Simulation summary

Crystal, Symmetry, Case, Theory, Remark, Formation energy from the elements [eV atom⁻¹], observed
orthorhombic perovskite BaTiO₃, -, -, RPBE, -, -2.94, BaTiO3 (P4mm): formation enthalpy = -1659.8 kJ/mol (298 K)
Ti4Mo2CN, P-3m1, -, DFT-PBE, -, -0.61, -
tetragonal TiNbO₄, P4̄m2, -, SevenNet-l3i5 (machine-learned potential), -, -2.62, -
triclinic In₂Al₂As₂SbP, P1, "ordering with P1 symmetry, 67% of pairs unlike", LAK, doubtful: it includes the strain energy of another functional's geometry, -0.44, -